Calculations on Mg6SnO8 (Fm-3m) (+1.5% biaxial strain in the (001) plane) with hybrid DFT (HSE06) yield a conduction-band effective mass of 0.35 m_0. With hybrid DFT (HSE06), we obtain for TaRuCo (P63/mmc) a calculated E_g of 0.0 eV. Calculations on Al4P3Sb (P-4m2) with DFT (PBEsol) (remark: doubtful) yield a harmonic mean of the directional hole effective masses of 0.348 m_0. With DFT (PBEsol), we obtain for V3Fe (Pm-3n) a ν (Hill average) of 0.308, a longitudinal wave velocity of the polycrystalline aggregate of 7.201 km s⁻¹, a v_t (polycrystal) of 3.794 km s⁻¹ and a Debye temperature from elastic constants of 550.3 K.